DFT results

According to r2SCAN, CuInTiS4 in Imma has an ε″ (interband, 0.5 eV) of 5.0, an ε″ (interband, 0.75 eV) of 5.2, an ε″ (interband, 1 eV) of 10, an ε″ (interband, 1.25 eV) of 13, an ε″ (interband, 1.5 eV) of 17 and an ε″ (interband, 2 eV) of 7.4.
According to r2SCAN, La8Mg2Zn in C2/m has an ε″ (interband, 0.5 eV) of 105, an ε″ (interband, 0.75 eV) of 63, an ε″ (interband, 1 eV) of 46, an ε″ (interband, 1.25 eV) of 38, an ε″ (interband, 1.5 eV) of 34 and an ε″ (interband, 2 eV) of 22.
At the r2SCAN level, La2Mg3Sn2 intermetallic in C2/m, no. 12 shows an ε″ (interband, 0.5 eV) of 36, an ε″ (interband, 0.75 eV) of 20, an ε″ (interband, 1 eV) of 27, an ε″ (interband, 1.25 eV) of 24, an ε″ (interband, 1.5 eV) of 24 and an ε″ (interband, 2 eV) of 22.
According to r2SCAN, Sc3MgPd4 intermetallic in R-3m, no. 166 has an ε″ (interband, 0.5 eV) of 77, an ε″ (interband, 0.75 eV) of 30, an ε″ (interband, 1 eV) of 13, an ε″ (interband, 1.25 eV) of 7.7, an ε″ (interband, 1.5 eV) of 6.0 and an ε″ (interband, 2 eV) of 4.9.
At the r2SCAN level, Sr2Rh4Sn3Sb in P-4m2 shows an ε″ (interband, 3 eV) of 7.3 and an ε″ (interband, 5 eV) of 6.1.
At the r2SCAN level, Ba4Au3Br (barium gold bromide) in Cmmm, no. 65 shows an ε″ (interband, 3 eV) of 1.4 and an ε″ (interband, 5 eV) of 5.4.
According to r2SCAN, Y3PbC in Pm-3m has an ε″ (interband, 3 eV) of 9.7 and an ε″ (interband, 5 eV) of 8.2.
According to r2SCAN, MgPt7Bi2P2 (magnesium platinum bismuth phosphide) in I4/mmm, no. 139 has an ε″ (interband, 0.5 eV) of 84, an ε″ (interband, 0.75 eV) of 53, an ε″ (interband, 1 eV) of 41, an ε″ (interband, 1.25 eV) of 35, an ε″ (interband, 1.5 eV) of 36 and an ε″ (interband, 2 eV) of 30.